formula & symmetry & theory & rigidity modulus [GPa] & Young's modulus [GPa] \\
\hline
Ba3Al3As5 & R-3c, No. 167 & r2SCAN+rVV10 & 20 & 52 \\